{"compound": "Cl2 adsorbate on the clean (110) face of rutile-structured SnO2", "system": "not dissociated, surface concentration 0.78E14 cm-2", "method": "ωB97M-V//r2SCAN+rVV10", "remark": "not checked against measurements; depends on the slab's thickness; at best metastable, as a reacted form is lower in r2SCAN+rVV10", "adsorption energy (negative if bound) [eV]": -0.63}
{"compound": "Ru(acac)3 adsorbed on Al-terminated RuAl(100) precovered with 14.9 Al per nm²", "system": "1.61 nm² cell, acac: acetylacetonate", "method": "RPBE//rev-vdW-DF2", "remark": "the same calculation in rev-vdW-DF2 missed its lab check on clean surfaces; the layer is metastable", "adsorption energy (negative if bound) [eV]": -0.79}
{"compound": "atomic Br adsorbed on Al-terminated Al3Ta(110) precovered with 17.9 Ta per nm²", "system": "1.4 nm² cell", "method": "r2SCAN+rVV10//rev-vdW-DF2", "remark": "the same calculation in rev-vdW-DF2 missed its lab check on clean surfaces", "adsorption energy (negative if bound) [eV]": -5.04, "change in adsorption energy from the clean surface (positive if weaker) [eV]": -1.58}
{"compound": "AsH3 adsorbed on a free monolayer of MoS2, with one top S in 16 missing", "system": "coverage 0.72 per nm², intact", "method": "HSE06-D3//r2SCAN+rVV10", "remark": "not checked against measurements", "adsorption energy (negative if bound) [eV]": -0.43}
{"compound": "SF6 adsorbed on Si(111), with one Cl on each top Si atom", "system": "coverage 0.87 per nm², intact", "method": "rev-vdW-DF2//r2SCAN+rVV10", "remark": "not checked against measurements", "adsorption energy (negative if bound) [eV]": -0.14}
{"compound": "MoO2(acac)2 adsorbed on Mo(321) precovered with 5.4 CH3 per nm²", "system": "1.67 nm² cell, acac: acetylacetonate", "method": "RPBE//rev-vdW-DF2", "remark": "the same calculation in rev-vdW-DF2 missed its lab check on clean surfaces; the layer rearranges into a higher form than its reference, and a lower one may exist; the search may have missed a lower arrangement of the layer", "adsorption energy (negative if bound) [eV]": -0.05}
{"compound": "O3 on C-type (bixbyite) In2O3(111) after fluorination to 10.1 F per square nanometre", "system": "not dissociated, surface concentration 0.56E14 cm-2", "method": "ωB97M-V//r2SCAN+rVV10", "remark": "not checked against measurements; one of several forms of this termination", "adsorption energy (negative if bound) [eV]": -0.51}
{"compound": "N2H4 adsorbed on the (0001) surface of Ru precovered with 1.9 chd per nm²", "system": "1.59 nm² cell, chd: 1,3-cyclohexadiene", "method": "rev-vdW-DF2", "remark": "this method missed its lab check on clean surfaces", "adsorption energy (negative if bound) [eV]": -1.25}
{"compound": "Ta(NtBu)(NEt2)3 adsorbed on fluorinated β-Ga2O3(010), with 2.9 terminal F and 8.7 bridging F per nm²", "system": "not dissociated, surface concentration 0.49E14 cm-2", "method": "rev-vdW-DF2//r2SCAN+rVV10", "remark": "not checked against measurements; the surface is metastable, as it has a lower form", "adsorption energy (negative if bound) [eV]": -2.55}
{"compound": "hexafluorobutadiene adsorbed on bare GaN(10-10)", "system": "not dissociated, surface concentration 1.01E14 cm-2", "method": "r2SCAN+rVV10", "remark": "not checked against measurements", "adsorption energy (negative if bound) [eV]": -3.56}
{"compound": "SiH3CH3* on Ni/Si-terminated NiSi(111) precovered with 6.9 Cl*/nm²", "system": "cell cross-section 1.16 nm^2", "method": "optB88-vdW//rev-vdW-DF2", "remark": "the same calculation in rev-vdW-DF2 missed its lab check on clean surfaces", "adsorption energy (negative if bound) [eV]": -0.44}
{"compound": "CO2 adsorbed on Ir(211) precovered with 7.3 CO per nm²", "system": "1.09 nm² cell", "method": "RPBE//rev-vdW-DF2", "remark": "the same calculation in rev-vdW-DF2 missed its lab check on clean surfaces; the layer rearranges into a lower form than its reference", "adsorption energy (negative if bound) [eV]": 0.80, "change in adsorption energy from the clean surface (positive if weaker) [eV]": 0.87}
{"compound": "CO adsorbate on Al/Cu-terminated θ-phase CuAl2(101)", "method": "optB88-vdW//rev-vdW-DF2", "remark": "the same calculation in rev-vdW-DF2 missed its lab check", "adsorption energy (negative if bound) [eV]": -0.67, "formation energy (against CH4(g), H2O(g) and H2(g)) [eV]": 1.96}
{"compound": "ZrCl4 on Al-terminated ZrAl3(110) with the ZrAl₃-type (D0₂₃) structure", "method": "optB88-vdW//rev-vdW-DF2", "remark": "the same calculation in rev-vdW-DF2 missed its lab check", "adsorption energy (negative if bound) [eV]": -2.44, "formation energy (against Zr(s), HCl(g) and H2(g)) [eV]": -8.23}
{"compound": "CHF3 on Ge(100)-(2×1) where every dimer carries one OH on one atom and one H on the other, the OH always on the same side of the row", "system": "not dissociated, surface concentration 0.78E14 cm-2", "method": "ωB97M-V//r2SCAN+rVV10", "remark": "not checked against measurements", "adsorption energy (negative if bound) [eV]": -0.38}
{"compound": "HN(CH3)2(ads) on the mixed Sc–Si termination of ScSi(010) (unit cell edges c < a < b)", "method": "r2SCAN+rVV10//rev-vdW-DF2", "remark": "the same calculation in rev-vdW-DF2 missed its lab check", "adsorption energy (negative if bound) [eV]": -1.23, "formation energy (against CH4(g), NH3(g) and H2(g)) [eV]": 0.88}